Computed values

* NaLuGeO4 [Pnma]: r2SCAN CBM effective mass 0.43 mₑ
* C12H10Br2N2 [P2_1/c, monoclinic]: r²SCAN+rVV10 CBM effective mass 1.30 mₑ
* Sr3S2Cl2 [C2/m, monoclinic]: r²SCAN+rVV10 CBM effective mass 0.64 mₑ
* Bi2CoSnO6 [P2_1/c, monoclinic]: r²SCAN+U CBM effective mass 4.00 mₑ
* Fr2TcF6 [Fm-3m, cubic]: r2SCAN CBM effective mass 32.00 mₑ
* Tb2ErN3 [P-3m1, trigonal]: r2SCAN CBM effective mass 0.18 mₑ
* C5H4CuN3O [Pnma]: r²SCAN+rVV10 CBM effective mass 5.70 mₑ
* Cu2ZrBr6 [R-3]: r²SCAN+rVV10 CBM effective mass 1.90 mₑ
* SrS3O9 [P21]: r2SCAN CBM effective mass 25.00 mₑ
* Ca2VN3 [C2/c]: r2SCAN CBM effective mass 2.10 mₑ
* TlFeIrO6 [P312, trigonal]: r²SCAN+U CBM effective mass 1.80 mₑ
* Sn2BrCl3 [C2/m, monoclinic]: r²SCAN+rVV10 CBM effective mass 0.53 mₑ
* FrCoO2 [Cmcm, orthorhombic]: r²SCAN+U CBM effective mass 1.90 mₑ
* lithium vanadium pyrophosphate (LiVP2O7) [P2_1, monoclinic]: r²SCAN+U CBM effective mass 22.00 mₑ
* C18H12BeN2O2S2 [Aea2, orthorhombic]: r²SCAN+rVV10 CBM effective mass 5.20 mₑ
* BaRuO4Br [C2/m, monoclinic]: r2SCAN CBM effective mass 26.00 mₑ